Compound & Theory & log₁₀(ρc in Ω·cm²) \\
\hline
P_Si in the film at the a-Ti0.50(Si,Ge)0.50/Si0.5Ge0.5 interface (sample 11, site 1, coordination: 2 Ge, 2 Si) & a tunnelling model on r2SCAN (our DFT code, on VASP's structure) & -8.96 \\
C for Si in the film (site 11, with 9 Ti as neighbours) at a contact of amorphous Ti0.62Si0.38 on Si, sample 4 & a tunnelling model on HSE06 + spin-orbit coupling & -9.22 \\
interstitial Al in the amorphous film of an a-Mo0.33Si0.67/Si contact (site 2, 1 Mo and 5 Si neighbors, sample 3) & a tunnelling model on HSE06 (VASP, unrelaxed) & -8.33 \\
sulfur impurity occupying silicon site 6 in plane 4, surrounded by 4 Si, at an amorphous Ti0.50Si0.50 contact on silicon (wide sample 8) & a tunnelling model on HSE06 + spin-orbit coupling & -9.33 \\
In_Si defect at film site 1 of Si/a-Ti0.50Si0.50 interface sample 13 (coordination environment: 3 Ti, 3 Si) & a tunnelling model on r2SCAN (VASP, relaxed, spin orbit: False) & -8.82 \\
Se_Si at the a-Ti0.33Si0.67/Si contact (plane 2, site 1, 4 Si neighbours, sample 1) & a tunnelling model on r2SCAN (VASP, relaxed) & -9.38 \\
Ga for Si in plane 3 (site 2, with 1 Ge and 3 Si as neighbours) at a contact of amorphous Ti0.33(Si,Ge)0.67 on Si0.5Ge0.5, sample 4 & a tunnelling model on HSE06 + spin-orbit coupling & -9.17 \\
Ga for Si in plane 3 (site 1, with 4 Si as neighbours) at a contact of amorphous Ti0.50Si0.50 on Si, sample 11 & a tunnelling model on HSE06 + spin-orbit coupling & -8.85 \\
Sb-doped a-Ti0.50(Si,Ge)0.50/Si0.5Ge0.5 contact (sample 3, dopant on Ge site 3 in plane 4, with 3 Ge and 1 Si neighbors) & a tunnelling model on r2SCAN (VASP, relaxed, spin orbit: False) & -9.47 \\
Sb impurity occupying Si site 4 in atomic plane 2 of an amorphous Ni0.50(Si,Ge)0.50 contact to Si0.5Ge0.5 (sample 4, neighbouring atoms: 1 Ni, 2 Ge and 2 Si) & a tunnelling model on r2SCAN (VASP, relaxed) & -9.13 \\
wide sample 4 of the Si/amorphous Ti0.50Si0.50 junction with Si replaced by B at site 1 of the film (coordination shell of 2 Ti and 4 Si) & a tunnelling model on HSE06 + spin-orbit coupling & -8.07 \\
boron dopant replacing germanium at site 5 of atomic plane 3 (coordinated by 2 Ge and 2 Si) at the interface between Si0.5Ge0.5 and amorphous Ti0.50(Si,Ge)0.50, wide sample 7 & a tunnelling model on HSE06 + spin-orbit coupling & -9.24 \\